{"formula": "orthorhombic Ta2O5", "sg": "Pmmn", "xc": "DFT (LDA)", "energy relative to the C2/m structure [meV/atom]": -20.77}
{"formula": "trigonal HgZnSe2", "sg": "P3m1", "xc": "PET-OMat-S (machine-learned potential)", "lowest optical phonon at the zone centre (negative if imaginary) [cm⁻¹]": 33.06}
{"formula": "monoclinic Pd5Si6", "sg": "C2/c", "case": "at a pressure of 6 GPa", "xc": "TPSS", "volume [Å³ per atom]": 14}
{"formula": "orthorhombic La2Se2HI", "sg": "Pmm2", "case": "-1% (100) biaxial strain", "xc": "DFT (LDA)", "calculated band gap [eV]": 0.0}